DFT results

[r²SCAN] BaPtBiO6 in P312, N incorporated on the O sublattice, 1 in 18: unit cell dimension a = 5.473 Å, c = 5.763 Å, average nearest-neighbor distance at the 2-coordinate dopant site = 2.058 Å, volumetric strain based on volume per atom = 0.427 %
[LDA] Ga2NP, film, in (110) orientation,, about 9 Å thick (on the ordered crystal's own axes): calculated energy gap = 1.36 eV
[r2SCAN+rVV10] W3ReS4Se4 in Pmm2, neutral vacant S site (next to 1 Re and 2 W), 24-atom cell: total spin magnetic moment of the cell = 0.000 Bohr magnetons, highest spin moment of any atom = 0.000 Bohr magnetons
[r²SCAN] rock-salt PbS: calculated energy gap = 0.65 eV [experimental value: band gap = 0.4 eV (298 K)]
[r²SCAN] W3MoC4 in P-6m2: calculated energy gap = 0.00 eV
[rev-vdW-DF2] ScRuPtSn in I-4m2, neutral Pt antisite on the Sn site, 32-atom cell: D(E) averaged from about 0.4 eV below to about 0.4 eV above EF = 0.415 states/eV per atom
[EV93] Ag7Al in I4/mmm, (100) surface, 10.1 Å film: vacuum work function = 3.65 eV
[HSE06] Y2Ru3CoSi4 in P-4m2, neutral vacant Ru site (site 2 of 3), 30-atom cell, from the pure elements (remark: doubtful: it includes the strain energy of another functional's geometry): energy of formation = 2.93 eV
[HLE17] HfCu8In3 in P1: D(E) averaged from about 0.4 eV below to about 0.4 eV above EF = 0.321 states/eV per atom
[r²SCAN] CaLaNi4Ge2 (11-20) in P-6m2, 8.1 Å film: specific surface energy = 1.39 J m⁻²
[HISS] Rh3Pt (100) in I4/mmm, 5.7 Å film: vacuum work function = 5.25 eV
[r²SCAN] TiPdIn in P63/mmc, neutral interstitial N atom, 36-atom cell, from the pure elements: energy of formation = 0.02 eV
[DSH] MgZn2S3 in P63mc: calculated widest gap in the density of states around EF = 4.386 eV, calculated HOMO-LUMO gap = 4.386 eV
[HISS] Mg2C (110) in Fm-3m, 7.7 Å film: calculated Eg^dir = 1.235 eV
[PBEsol] MgCd3S2Te2 in Cm: heat of formation = -0.65 eV/atom
[PET-OMat-S (machine-learned potential)] Zr2MnIr2NiAl2 in P-4m2, Mo incorporated on the Zr sublattice, 1 in 8: ΔE_sub = 1.35 eV